Calculated properties

The point defect Se_N in w-aluminum nitride (charge 0, spin 1/2, about Cs symmetry, nucleus: Al with 3 N at 1.88 to 1.89 Å, 1 Se at 2.36 Å and 2 Al at 2.62 to 2.64 Å, with the most spin) was studied in DD-PBE0 on HSE06 geometries, where its net spin on the atom (in its Voronoi cell) equals 0.290 electrons.
O_N-N_O in sinoite (disilicon dinitride oxide) (charge +1, spin 1/2, about C1 symmetry, nucleus: Si with 4 N at 1.70 to 1.72 Å, 1.7 Å from the atom with the most spin) was studied in DD-PBE0 on HSE06 geometries, where its net spin on the atom (in its Voronoi cell) equals -0.001 electrons.
The point defect Nb_Ga in zinc-blende gallium phosphide in F-43m (charge +1, spin 1/2, about D2d symmetry, nucleus: Ga with 4 P at 2.36 Å, 7.72 Å from the atom with the most spin, mean of 8 alike) was studied in hybrid DFT (HSE06), where its net spin on the atom (in its Voronoi cell) equals 0.001 electrons.
Within r²SCAN on HSE06 geometries, Si on As's site next to a vacancy of As in zinc-blende GaAs in F-43m (charge +1, spin 1/2, about Cs symmetry, nucleus: Si with 4 Ga at 2.35 to 2.42 Å, part of the defect, 6.15 Å from the atom with the most spin) (remark: this charge is never the stable one) is found to have a net spin on the atom (in its Voronoi cell) of 0.002 electrons.
O on P's site next to interstitial H in zinc-blende InP in F-43m (charge +1, spin 1/2, about C3v symmetry, nucleus: P with 4 In at 2.55 to 2.59 Å, 4.11 Å from the atom with the most spin, mean of 6 alike) was studied in PBEsol on HSE06 geometries (remark: this charge is never the stable one), where its net spin on the atom (in its Voronoi cell) equals 0.011 electrons.
Within PBEsol on HSE06 geometries, H_i-Sr_Hf in ordered Hf0.5Zr0.5O2 in Pc (polar orthorhombic phase, Hf and Zr in alternate (001) planes, charge 0, spin 1/2, about C1 symmetry, nucleus: Hf with 7 O at 2.03 to 2.25 Å, 2.09 Å from the atom with the most spin) (remark: this charge is never the stable one) is found to have a net spin on the atom (in its Voronoi cell) of -0.009 electrons.
The point defect Co_La in hexagonal lanthana in P-3m1 (charge +2, spin 3, about Cs symmetry, nucleus: Co with 4 O at 1.79 to 1.84 Å, part of the defect and with the most spin) was studied in PBEsol on HSE06 geometries (remark: a lower, rearranged state exists; not a gapped ground state in this method), where its net spin on the atom (in its Voronoi cell) equals 3.009 electrons.
Within PBEsol on HSE06 geometries, the point defect Au_Sn in tetragonal rutile tin dioxide (charge 0, spin 1/2, about C2h symmetry, nucleus: Sn with 6 O at 2.05 to 2.09 Å, 3.71 Å from the atom with the most spin, mean of 4 alike) is found to have a net spin on the atom (in its Voronoi cell) of 0.001 electrons.